Formula, Space group, Functional, Result
hexagonal Li2Ba2BiP, P-6m2, r2SCAN+SOC, SOC-induced valence-band spin splitting 0.00 meV; spin splitting Δ_CB 0.00 meV; conduction-band spin-splitting constant α 0.10 eV Å
K4TlY3O8, R-3m, r2SCAN+SOC, SOC-induced valence-band spin splitting 0.00 meV; spin-splitting parameter α of the valence band 0.00 eV Å; spin splitting Δ_CB 0.00 meV; conduction-band spin-splitting constant α 0.00 eV Å
rhombohedral LaCuTeS, R-3m, r2SCAN+SOC, SOC-induced valence-band spin splitting 0.00 meV; spin-splitting parameter α of the valence band 0.00 eV Å; spin splitting Δ_CB 0.00 meV; conduction-band spin-splitting constant α 0.00 eV Å
rhombohedral K4MgF6, R-3c, r2SCAN+SOC, SOC-induced valence-band spin splitting 0.00 meV; spin-splitting parameter α of the valence band 0.00 eV Å; spin splitting Δ_CB 0.00 meV; conduction-band spin-splitting constant α 0.00 eV Å
monoclinic CsSbCl4, C2/m, r2SCAN+SOC, SOC-induced valence-band spin splitting 0.00 meV; spin-splitting parameter α of the valence band 0.00 eV Å; spin splitting Δ_CB 0.00 meV; conduction-band spin-splitting constant α 0.00 eV Å
trigonal Y2GeBr2, P-3m1, r2SCAN+SOC, SOC-induced valence-band spin splitting 0.00 meV; spin-splitting parameter α of the valence band 0.00 eV Å; spin splitting Δ_CB 0.00 meV; conduction-band spin-splitting constant α 0.00 eV Å
tetragonal AgHgInF6, P42nm, r2SCAN+SOC, SOC-induced valence-band spin splitting 3 meV; spin splitting Δ_CB 0.00 meV
monoclinic PSe, C2/m, r2SCAN+SOC, SOC-induced valence-band spin splitting 0.00 meV; spin-splitting parameter α of the valence band 0.00 eV Å; spin splitting Δ_CB 0.00 meV; conduction-band spin-splitting constant α 0.00 eV Å
hexagonal Ca7H12At2, P-6, r2SCAN+SOC, SOC-induced valence-band spin splitting 84 meV; spin splitting Δ_CB 2 meV
triclinic C22H15Cl2O6P, P1, r2SCAN+SOC, SOC-induced valence-band spin splitting 1 meV; spin splitting Δ_CB 1 meV
β-K2SO4-type rubidium tetrabromozincate, -, r2SCAN+SOC, SOC-induced valence-band spin splitting 0.00 meV; spin-splitting parameter α of the valence band 0.00 eV Å; spin splitting Δ_CB 0.00 meV; conduction-band spin-splitting constant α 0.00 eV Å
tetragonal Rb5Nb3OF18, I4cm, r2SCAN+SOC, SOC-induced valence-band spin splitting 0.00 meV; spin splitting Δ_CB 0.00 meV
triclinic CsTlVS3, P-1, r2SCAN+SOC, SOC-induced valence-band spin splitting 0.00 meV; spin-splitting parameter α of the valence band 0.00 eV Å; spin splitting Δ_CB 0.00 meV; conduction-band spin-splitting constant α 0.00 eV Å
triclinic C20H24Cd2Cl4N2O4, P-1, r2SCAN+SOC, SOC-induced valence-band spin splitting 0.00 meV; spin-splitting parameter α of the valence band 0.00 eV Å; spin splitting Δ_CB 0.00 meV; conduction-band spin-splitting constant α 0.00 eV Å
monoclinic CaSb3O(PO4)3, P21/m, r2SCAN+SOC, SOC-induced valence-band spin splitting 0.00 meV; spin-splitting parameter α of the valence band 0.00 eV Å; spin splitting Δ_CB 0.00 meV; conduction-band spin-splitting constant α 0.00 eV Å
triclinic C20H20N4, P-1, r2SCAN+SOC, SOC-induced valence-band spin splitting 0.00 meV; spin-splitting parameter α of the valence band 0.00 eV Å; spin splitting Δ_CB 0.00 meV; conduction-band spin-splitting constant α 0.00 eV Å
monoclinic BaGa2I8, C2/m, r2SCAN+SOC, SOC-induced valence-band spin splitting 0.00 meV; spin-splitting parameter α of the valence band 0.00 eV Å; spin splitting Δ_CB 0.00 meV; conduction-band spin-splitting constant α 0.00 eV Å
monoclinic BiICl4, C2/c, r2SCAN+SOC, SOC-induced valence-band spin splitting 0.00 meV; spin-splitting parameter α of the valence band 0.00 eV Å; spin splitting Δ_CB 0.00 meV; conduction-band spin-splitting constant α 0.00 eV Å
triclinic C11H11NOS2, P-1, r2SCAN+SOC, SOC-induced valence-band spin splitting 0.00 meV; spin-splitting parameter α of the valence band 0.00 eV Å; spin splitting Δ_CB 0.00 meV; conduction-band spin-splitting constant α 0.00 eV Å
HgGaAlS4, I-4, r2SCAN+SOC, SOC-induced valence-band spin splitting 0.00 meV; spin-splitting parameter α of the valence band 0.15 eV Å; spin splitting Δ_CB 0.00 meV; conduction-band spin-splitting constant α 0.05 eV Å
monoclinic RbNaAuAs, P21/m, r2SCAN+SOC, SOC-induced valence-band spin splitting 0.00 meV; spin-splitting parameter α of the valence band 0.00 eV Å; spin splitting Δ_CB 0.00 meV; conduction-band spin-splitting constant α 0.00 eV Å
orthorhombic AgBiOF2, Cmcm, r2SCAN+SOC, SOC-induced valence-band spin splitting 0.00 meV; spin-splitting parameter α of the valence band 0.00 eV Å; spin splitting Δ_CB 0.00 meV; conduction-band spin-splitting constant α 0.00 eV Å
orthorhombic LaSeCl, Pnma, r2SCAN+SOC, SOC-induced valence-band spin splitting 0.00 meV; spin-splitting parameter α of the valence band 0.00 eV Å; spin splitting Δ_CB 0.00 meV; conduction-band spin-splitting constant α 0.00 eV Å
monoclinic K4CdPd3O8, C2/m, r2SCAN+SOC, SOC-induced valence-band spin splitting 0.00 meV; spin-splitting parameter α of the valence band 0.00 eV Å; spin splitting Δ_CB 0.00 meV; conduction-band spin-splitting constant α 0.00 eV Å